Calculated properties

| compound | symmetry | case | theory | remark | result |
|---|---|---|---|---|---|
| trigonal GaSiO3 | P-31m | (10-11) surface plane | band alignment (HSE06, as a correction to r²SCAN+rVV10) | about 0.7 eV less on a face of like energy | lowest barrier to carrier injection from silicon with the HSE06 hybrid functional 2.12 eV; hole barrier height from Si (HSE06, most stable facet) 2.12 eV |
| stannite-type Cu2CdSnTe4 | - | (001) surface plane | band alignment (HSE06, as a correction to r²SCAN+rVV10) | - | lowest barrier to carrier injection from silicon with the HSE06 hybrid functional -0.50 eV; hole barrier height from Si (HSE06, most stable facet) -0.50 eV; CBO vs Si (HSE06, most stable facet) 0.06 eV |
| double perovskite Ba2ScTaO6 | Fm-3m | (100) surface | band alignment (HSE06, as a correction to r²SCAN+rVV10) | from the mean of two faces 2.3 eV apart | lowest barrier to carrier injection from silicon with the HSE06 hybrid functional 0.23 eV; hole barrier height from Si (HSE06, most stable facet) 0.23 eV; CBO vs Si (HSE06, most stable facet) 3.34 eV |
| orthorhombic C2N2 | Pbca | (001) surface plane | band alignment (HSE06, as a correction to r²SCAN+rVV10) | about 0.5 eV less on a face of like energy | lowest barrier to carrier injection from silicon with the HSE06 hybrid functional 0.73 eV; CBO vs Si (HSE06, most stable facet) 0.73 eV |
| Ho3CrO6 | R-3 | (21-34) surface | band alignment (HSE06, as a correction to r²SCAN+rVV10) | 4f levels left out | lowest barrier to carrier injection from silicon with the HSE06 hybrid functional -0.06 eV; hole barrier height from Si (HSE06, most stable facet) -0.06 eV; CBO vs Si (HSE06, most stable facet) 3.79 eV |
| monoclinic CdZr(AsO4)2 | C2/m | (10-1) surface plane, against: Si | band alignment (HSE06, as a correction to r²SCAN+rVV10) | about 1.0 eV more on a face of like energy | lowest barrier to carrier injection from silicon with the HSE06 hybrid functional 0.60 eV |